Calculated properties

When Ge2SSeTe2 (space group P3m1) (on the lattice of Sn2SSeTe2) is calculated with LDA, the density of states within about 0.2 eV of the Fermi level is 0.841 states/eV per atom.
We ran r²SCAN+SOC on monoclinic HfMo2TiN2 (space group Pm) (at the lattice parameters of HfZr2TiN2) and found that its density of states within about 0.2 eV of the Fermi level is 0.665 states/eV per atom.
We ran r²SCAN on tetragonal Au2NiGa (space group P4/mmm) (at the lattice parameters of Ir2NiGa) and found that its density of states within about 0.2 eV of the Fermi level is 0.350 states/eV per atom, its mean Fermi velocity is 6.090 10⁵ m/s and its largest spin moment on one atom is 0.000 μB.
When tetragonal Sc4HfCd (space group P4/mmm) is calculated with PBEsol, the density of states within about 0.2 eV of the Fermi level is 1.443 states/eV per atom, the shear modulus (Hill average) is 34.90 GPa, the Young's modulus (Hill average) is 89.38 GPa, the elastic constant C11 is 115.5 GPa, the elastic constant C12 is 27.00 GPa and the elastic constant C13 is 57.91 GPa.